First-principles data

r2SCAN-L predicts that Hg2Zn2S3Te (P4mm, No. 99) (remark: doubtful: it includes the strain energy of another functional's geometry) has a formation energy per atom of -0.2 eV/atom.

SCAN predicts that BaMnOsO6 (P312) (remark: doubtful: it includes the strain energy of another functional's geometry) has a formation energy per atom of -2.0 eV/atom.

DFT-LDA gives NiFe3 (R-3m, No. 166) (remark: doubtful: it includes the strain energy of another functional's geometry) a formation energy per atom of 0.1 eV/atom.

HSE06 hybrid DFT gives Ag2SrSnSe4 (I-42m, No. 121) (remark: doubtful: it includes the strain energy of another functional's geometry) a formation energy per atom of -0.8 eV/atom.